First-principles data

orthorhombic NiPtW2 in Pmmm, no. 47 | GGA-PBEsol | calculated band gap: 0.0 eV
orthorhombic Be2Cd3STe4 in Imm2, no. 44 | GGA-PBEsol (remark: doubtful) | static permittivity: 11